- K6Na6BiAs3 in Cm, cell parameters taken from K6Na6BiSb3: hybrid DFT (HSE06) computed band gap E_g 0.31 eV
- Ru4CuAl5 in P4/mmm, ε = +3% along [100], all other strain components zero: AM05 computed band gap E_g 0.00 eV
- tetragonal tungstia in P4/ncc: B3LYP (remark: doubtful: the cell's symmetry or starting geometry may have kept it from a lower structure) computed band gap E_g 2.10 eV; vs measured: WO3 (P21/c): band gap = 2.7 eV (indirect)
- MgZn4SSe4 in R3m, biaxial ε_∥ = -0.75%, (10-10) plane: hybrid DFT (HSE06) computed band gap E_g 2.61 eV
- RbKS5 in Cm: vdW-DF-C09 computed band gap E_g 0.94 eV
- Pb3ZnS2Se2 in P3m1: HSE06@PBE computed band gap E_g 1.57 eV
- ZnTa4In5 in P4/mmm, cell parameters taken from ZnZr4In5: hybrid DFT (HSE06) computed band gap E_g 0.00 eV
- Mg2SnO3 in P2/m: hybrid DFT (HSE06) computed band gap E_g 0.34 eV
- Mg2SnTe4 in I-42m: evGW0@PBEsol computed band gap E_g 2.11 eV
- Sc5SiTe4 in I4/m, biaxial ε_∥ = +1.5%, (001) plane: hybrid DFT (HSE06) computed band gap E_g 0.00 eV
- InAl3PAs3 in Pmm2: B3PW91 computed band gap E_g 2.46 eV
- Ni2OCl2 in Fddd, on the lattice of Cu2OCl2: DFT (PBEsol) computed band gap E_g 0.00 eV
- C8H18As2O4 in C2/m, at a pressure of 4 GPa: HSE06+D3 computed band gap E_g 5.28 eV
- TaWCr2C4 in C2/m, cell parameters taken from TaWV2C4: hybrid DFT (HSE06) computed band gap E_g 0.00 eV
- hanawaltite (Hg7O3Cl2), biaxial ε_∥ = +1%, (001) plane: hybrid DFT (HSE06) computed band gap E_g 1.88 eV
- In4TeSe2S in P3m1: r2SCAN+D3(BJ) computed band gap E_g 0.68 eV
- Ga2SbP in Pmc21, cell parameters taken from Ga2AsP: DFT (r2SCAN) computed band gap E_g 0.58 eV
- Cd3ZnS3Te in P3m1, at a pressure of 3 GPa: hybrid DFT (HSE06) computed band gap E_g 0.67 eV
- Mg2PbZnTe4 in Pm, +0.5% axial strain in the [100] direction: GW (G0W0@PBEsol) computed band gap E_g 1.20 eV
- Fe3Cu5 in P2/m, at a pressure of 16 GPa: DFT (r2SCAN) (remark: doubtful) computed band gap E_g 0.00 eV
- Ti3C2N in Immm, at a pressure of 3 GPa: DFT (PBEsol) computed band gap E_g 0.00 eV
- magnesium metastannate (MgSnO3) in P4mm: DFT (LDA) computed band gap E_g 1.27 eV; vs measured: MgSnO3 (phase not stated): optical gap = 3.38 eV (film, direct allowed, spray-deposited from 1:1 Mg:Sn solution, annealed at 500 C, Tauc plot)
- BaMg2Au2 in I4/mmm: hybrid DFT (HSE06) computed band gap E_g 0.00 eV
- CuMo8 in I4/mmm, +1% axial strain in the [110] direction: hybrid DFT (HSE06) computed band gap E_g 0.00 eV
- ZrTa3Si2C6 in P3m1: HSEsol computed band gap E_g 0.00 eV
- CuAg3C4N4S4 in P1: DFT (r2SCAN) computed band gap E_g 2.45 eV
- Bi2Si3O9 in P63/m, ε = +2.4% along [1-100], all other strain components zero: M11 computed band gap E_g 10.70 eV
- Pb5SnSe6 in P-3m1: N12-SX computed band gap E_g 0.67 eV
- Mn4NiAl5 in P4/mmm, biaxial ε_∥ = +2%, (100) plane: v2-sregTM computed band gap E_g 0.00 eV
- La2AgHg in Fm-3m: hybrid DFT (HSE06) computed band gap E_g 0.00 eV
- VIr2NbO8 in Cmm2: SCAN computed band gap E_g 0.44 eV
- Hf2V2SiGe in Fmm2: DFT (r2SCAN) computed band gap E_g 0.00 eV